First-principles data

Compound & Space group & Method & Remark & Energy of mixing ΔE_mix (reference states: Ag8Al and Au8Al, both in space group I4/mmm) [meV per atom] \\
\hline
Ag6Au2Al & Immm & AM05 & doubtful: it includes the strain energy of another functional's geometry & -30.39 \\